Calculated properties

We ran MACE-MPA-0 (machine-learned potential) on SnSi4C5 (Imm2) and found that its shear modulus (Hill average) is 134.6 GPa, its Young's modulus (Hill average) is 328.1 GPa, its Poisson's ratio (Hill average) is 0.219, its Vickers hardness (empirical estimate) is 20.32 GPa, its longitudinal speed of sound in a polycrystal is 9.467 km/s and its transverse speed of sound in a polycrystal is 5.676 km/s. We ran DFT-PBE on TiYAl2O6 (P-3m1) (+2.25% shear strain between [1-100] and [0001]) and found that its spin polarisation near the Fermi level is 100 %, its largest spin moment on one atom is 0.868 μB, its energy relative to the unstrained cell is 2.169 meV/atom and its shear stress is 2.778 GPa. We ran DFT (LDA) on MnCoFe3Ni3 (P-4m2) (on the lattice of MnCoPt3Ni3) (remark: doubtful) and found that its magnetic moment is 1.84 μB per atom. We ran DFT-PBEsol on PdScCu₂ (P4/mmm) and found that its density of states within about 0.2 eV of the Fermi level is 0.839 states/eV per atom and its mean Fermi velocity is 3.067 10⁵ m/s.